{"compound": "monoclinic ZrO2", "space_group": "P21/c", "system": "Cl on O's site next to Sc on Zr's site, charge +2, at a 3-fold site of O, C1 symmetry, atom: the defect's Cl, with 1 O, 1 Sc and 2 Zr as neighbours", "method": "DFT-r2SCAN", "single-atom (Einstein) wavenumber (stiffest axis, with all other atoms held) [cm-1]": 361, "single-atom (Einstein) wavenumber (middle axis, with all other atoms held) [cm-1]": 343, "single-atom (Einstein) wavenumber (softest axis, with all other atoms held) [cm-1]": 224}